Computed values

When the (100) surface of La2Sb (I4/mmm) (6.9 Å film) is calculated with WC, the WF is 2.2 eV. When the (010) surface plane of Nb2W2Mo intermetallic (Fmm2) (9.0 Å thick film) is calculated with PBEsol, the WF is 4.7 eV. When the (010) surface plane of La3FeAu intermetallic (C2/m) (7.7 Å thick film) is calculated with PBEsol, the WF is 2.5 eV. When the (010) surface plane of yttrium scandium indium nitride YScIn2N4 (P21/m) (8.3 Å thick film) is calculated with PBEsol, the WF is 4.0 eV. We ran PBEsol on the (11-20) surface plane of V4Cr2Mn3 intermetallic (P-3m1) (8.0 Å thick film) and found that its WF is 4.8 eV. When the (110) surface plane of WRu2Zn intermetallic (Fm-3m) (4.3 Å thick film) is calculated with BLYP, the WF is 4.2 eV. When the (11-20) surface of Ti2GaC (R3m) (7.6 Å film) is calculated with PBEsol, the WF is 3.1 eV. When the (100) surface plane of strontium magnesium indium germanide SrMg2InGe (I4mm) (9.1 Å thick film) is calculated with r2SCAN, the WF is 3.4 eV.